Simulation summary

| crystal | space group | case | functional | remark | E_surf [J m-2] | lab value |
|---|---|---|---|---|---|---|
| strontium calcium germanide SrCaGe | Pnma | (001) facet, film thickness 18.4 Å | PBE+D3(BJ) | doubtful: it includes the strain energy of another functional's geometry | 0.8 | - |
| NiFe intermetallic | P4/mmm | (110) facet, film thickness 5.1 Å | EAM (force field) | - | 1.7 | - |
| potassium sodium telluride KNaTe | Pnma | (001) facet, film thickness 18.8 Å | MS2 | doubtful: it includes the strain energy of another functional's geometry | 0.3 | - |
| Au9HgSn2 intermetallic | C2 | (100) facet, film thickness 13.2 Å | r2SCAN | doubtful: it includes the strain energy of another functional's geometry | 0.5 | - |
| In2SbBi | R3m | (11-20) surface, 9.5 Å film | PBE+rVV10L | doubtful: it includes the strain energy of another functional's geometry | 0.4 | - |
| TaNbC2 | R-3m | (11-20) surface, 9.4 Å film | WC | doubtful: it includes the strain energy of another functional's geometry | 3.5 | - |
| Au2Ag | Immm | (010) surface, 8.2 Å film | EAM (force field) | - | 1.0 | - |
| CoNiGeSi | P4mm | (110) surface, 4.4 Å film | PET-OMat-S (machine-learned potential) | - | 0.9 | - |
| RuRh | R-3m | (11-20) surface, 5.4 Å film | PBE | - | 2.7 | - |
| ruthenium zinc boride RuZnB4 | Pmm2 | (110) facet, film thickness 9.8 Å | PBEsol | doubtful: it includes the strain energy of another functional's geometry | 1.6 | - |
| PdNiGeSi | Pmn21 | (100) surface, 7.0 Å film | rSCAN | doubtful: it includes the strain energy of another functional's geometry | 1.4 | - |
| WC-type VN | P-6m2 | (11-20) surface, 4.1 Å film | MACE-MPA-0 (machine-learned potential) | - | 2.1 | - |
| Ge2Sb2Te5 (GST) | Cm | (010) facet, film thickness 12.0 Å | PBEsol | - | 0.2 | - |
| zinc blende aluminum nitride | - | (110) facet, film thickness 9.2 Å | r2SCAN | doubtful: it includes the strain energy of another functional's geometry | 2.6 | - |
| MnFeCo2 | P4mm | (110) surface, 5.1 Å film | MEAM (force field) | - | 2.0 | - |
| manganese palladium telluride MnPdTe2 | P-3m1 | (10-10) facet, film thickness 3.6 Å | PBEsol | - | 0.5 | - |
| Na3YCl6 (sodium yttrium chloride) | R-3 | (11-20) facet, film thickness 3.5 Å | r2SCAN | doubtful: it includes the strain energy of another functional's geometry | 0.2 | - |
| NaCl (sodium chloride) | - | (110) facet, film thickness 11.9 Å | PBE | doubtful: it includes the strain energy of another functional's geometry | 0.3 | NaCl (Fm-3m): surface energy 0.3 J/m² (experimental) |
| CdSiN2 | R3m | (11-20) facet, film thickness 9.4 Å | PBEsol | - | 0.4 | - |
| B1 hafnium carbide | - | (001) facet, film thickness 4.6 Å | PBEsol | - | 2.1 | HfC (phase not stated): mean surface energy 2.13 J/m² (1723 K, multiphase equilibrium) |
| zinc-blende CuCl | F-43m | (110) surface, 9.4 Å film | PBEsol | - | 0.0 | - |
| tiemannite (mercury selenide) | - | (110) facet, film thickness 8.7 Å | PET-OMAD-S+D3(BJ) (machine-learned potential) | - | 0.4 | - |
| vanadium tantalum oxide VTaO4 | Cmmm | (010) facet, film thickness 10.1 Å | PBE | - | 0.5 | - |
| TlSe-type thallium indium disulfide | - | (100) facet, film thickness 11.6 Å | PET-OMAD-S (machine-learned potential) | - | 0.2 | - |